First-principles data

amorphous SiO2 with 4.1 OH per nm², reaction O-H* + O-SbCl2* → (O)2SbCl* + HCl (later ligand exchange; following O-H* + SbCl3 → O-SbCl2* + HCl; the grafted Sb is bonded to one O of the surface), 1.45 nm² cell / r²SCAN+rVV10 (remark: one patch of a glass that a learned potential made) / zero-point correction to the activation barrier: -0.01 eV / zero-point correction to the reaction energy (to the separated products): -0.14 eV
β-Si₃N₄(0001) surface with 6.0 NH₂/nm² and 6.0 NH/nm², reaction N-H* + N-Al(NH2)2* → (N)2Al(NH2)* + NH3 (condensation; following N-H* + AlMe3 → N-AlMe2* + CH4 and then N-AlMe2* + NH3 → N-AlMe(NH2)* + CH4 and then N-AlMe(NH2)* + NH3 → N-Al(NH2)2* + CH4; the grafted Al is bonded to one N and two NH2 of the surface), 1.50 nm² cell / r²SCAN+rVV10 / zero-point correction to the activation barrier: -0.09 eV / zero-point correction to the reaction energy (to the separated products): -0.12 eV
H-covered InN(0001), reaction Ga(CH3)3(g) + H* → Ga(CH3)2* + CH4(g) (exchange with a surface group; the molecule's C atom bonds to the surface group's H atom, and the rest of the molecule stays on the surface) at a surface In atom, H on three top atoms in four, 1.30 nm² cell / r²SCAN+rVV10 / zero-point correction to the activation barrier (from the adsorbed state): 0.01 eV / zero-point correction to the transition-state energy (relative to the separated reactants): 0.06 eV / zero-point correction to the adsorption energy before reaction: 0.05 eV / zero-point correction to the reaction energy (from the separated reactants to the separated products): 0.12 eV
Ge(110) surface covered with adsorbed hydrogen, reaction GeH3SiH3(g) + H* → GeH3* + SiH4(g) (exchange with a surface group; the molecule's Ge atom gives one of its own H atoms to the leaving group, and takes the surface's) at a surface Ge atom, 1.36 nm² cell / r²SCAN+rVV10 / zero-point correction to the activation barrier (from the adsorbed state): -0.06 eV / zero-point correction to the transition-state energy (relative to the separated reactants): -0.04 eV / zero-point correction to the adsorption energy before reaction: 0.02 eV / zero-point correction to the reaction energy (from the separated reactants to the separated products): -0.01 eV
Si(100)-(2×1) with a monolayer of hydrogen (one H on every dimerized Si), reaction Si-H* + BMe3 → Si-BMe2* + CH4 (ligand exchange on a hydrogen-ended surface), 1.18 nm² cell / r²SCAN+rVV10 / zero-point correction to the activation barrier (from the adsorbed state): 0.07 eV / zero-point correction to the transition-state energy (relative to the separated reactants): 0.09 eV / zero-point correction to the adsorption energy before reaction: 0.02 eV / zero-point correction to the reaction energy (from the separated reactants to the separated products): 0.04 eV
a-Al₂O₃ surface, OH coverage 7.2 nm⁻², reaction O-H* + WF6 → O-WF5* + HF (first ligand exchange), 1.11 nm² cell / r²SCAN+rVV10 (remark: one patch of a glass that a learned potential made; other bonds change too) / zero-point correction to the activation barrier (from the adsorbed state): -0.01 eV / zero-point correction to the transition-state energy (relative to the separated reactants): 0.05 eV / zero-point correction to the adsorption energy before reaction: 0.06 eV / zero-point correction to the reaction energy (from the separated reactants to the separated products): -0.03 eV